First-principles data

Within r2SCAN+U, ZrVO4(0 0 1) [No. 88] (2 O termination above ZrV) is found to have a V magnetic moment (topmost sites, within atomic spheres) of 0.75 Bohr magnetons.